Simulation summary

r²SCAN+rVV10 gives CuPt$_3$CrS$_5$ (P1) a formation energy from the elements of -0.56 eV per atom.

r²SCAN gives Y$_3$Rh$_2$Sb$_3$ (I4/mmm) a formation energy from the elements of -1.11 eV per atom.

r²SCAN+U gives Fe3MoO6 (Ia-3) a formation energy from the elements of -1.74 eV per atom.

r²SCAN+rVV10 predicts that Ca$_2$SCl$_2$ (R$\bar{3}$m) has a formation energy from the elements of -2.66 eV per atom.

r²SCAN predicts that Co$_2$Zr$_2$TaN$_5$ (P$\bar{1}$) has a formation energy from the elements of -1.05 eV per atom.

r²SCAN predicts that BiGaO$_4$ (I4$_1$md) has a formation energy from the elements of -1.35 eV per atom.

r²SCAN+rVV10 gives TbInZrS$_5$ (Pnma) a formation energy from the elements of -1.63 eV per atom.

r²SCAN+rVV10 gives PdOsS$_3$ (P$\bar{1}$) a formation energy from the elements of -0.41 eV per atom.

r²SCAN+U predicts that NiIn$_2$GeO$_6$ (C222$_1$) has a formation energy from the elements of -1.78 eV per atom.

r²SCAN+rVV10 gives GaSn$_2$Sb (Pmn2$_1$) a formation energy from the elements of -0.08 eV per atom.

r²SCAN+U+rVV10 gives Co$_2$HfSnO$_6$ (Pna2$_1$) a formation energy from the elements of -2.18 eV per atom.

r²SCAN predicts that Li$_2$MnPd$_3$ (R$\bar{3}$m) has a formation energy from the elements of -0.37 eV per atom.

r²SCAN+rVV10 gives CuGa$_2$RhS$_5$ (P1) a formation energy from the elements of -0.73 eV per atom.

HSE06+D3 gives Sr$_4$PbTe$_4$Se (R3m) a formation energy from the elements of -1.75 eV per atom.

Experimentally, BaSO4 (Pnma) has a formation enthalpy of -1473.2 kJ/mol (298 K). r²SCAN gives Ba2(SO5)(SO3) (Pm) a formation energy from the elements of -1.97 eV per atom.

HSE06 predicts that Ni$_6$CoMn$_8$O$_{23}$F (P1) has a formation energy from the elements of -1.60 eV per atom.

r²SCAN gives Cs$_5$KAsI$_3$ (P4/nmm) a formation energy from the elements of -1.20 eV per atom.

r²SCAN+U+rVV10 predicts that SnMo2O6 (Pmn21) has a formation energy from the elements of -2.04 eV per atom.

r²SCAN predicts that Mg$_3$NbO$_5$ (C2/m) has a formation energy from the elements of -2.77 eV per atom.

r²SCAN+rVV10 predicts that ScSb3Te6 (C2/m) has a formation energy from the elements of -0.46 eV per atom.

r²SCAN predicts that Y$_2$TaO$_5$ (P$\bar{1}$) has a formation energy from the elements of -3.58 eV per atom.

r²SCAN gives LaRhAl$_4$Si$_2$ (P4/mmm) a formation energy from the elements of -0.68 eV per atom.

r²SCAN+U predicts that La2Cu(SeO3)4 (P21/c) has a formation energy from the elements of -1.83 eV per atom.

r²SCAN+U+rVV10 gives YFeAsO$_6$ (P1) a formation energy from the elements of -2.22 eV per atom.